Computed values

Crystal	Space group	System	Theory	Remark	Energy relative to the ordered C2/m structure [meV/atom]
Sc2GeSe4	P1	P1 order with 50% unlike pairs	r²SCAN	-	-3.802
Cd2Cu2Ba2Te5	P1	-	HISS	doubtful: it includes the strain energy of another functional's geometry	42.95
Cd2Sn2HgTe5	P1	-	PET-OMAD-S (machine-learned potential)	-	0.419
Pb3HgTe4	P-1	P-1 order	PET-OMat-S (machine-learned potential)	doubtful: a label or description may not fit the structure that was computed	0.036
SnZrHf2S8	P1	P1 order	SevenNet-l3i5+D3(BJ) (machine-learned potential)	-	0.382
CdZnMg2O4	P1	P1 order	LDA (VWN)	doubtful: it includes the strain energy of another functional's geometry	-0.086
Ba2OHI	P-1	P-1 order with 43% unlike pairs	PBEsol	doubtful: it relaxed to a cell whose proportions differ from the given one's by over 8%	0.462
Sb4As2SeS2	P1	P1 order	PBEsol	-	-1.522
PtHf3Se8	P1	P1 order	PET-OMAD-S+D3(BJ) (machine-learned potential)	doubtful: a label or description may not fit the structure that was computed	17.11
MoVB3	Amm2	Amm2 order with 56% unlike pairs	HSE06	doubtful: it includes the strain energy of another functional's geometry	-5.490
Sn2WS4Se2	P1	P1 order	TM	doubtful: it includes the strain energy of another functional's geometry	-74.76
ZrSeTe	P21/m	-	LDA	doubtful: it includes the strain energy of another functional's geometry	6.847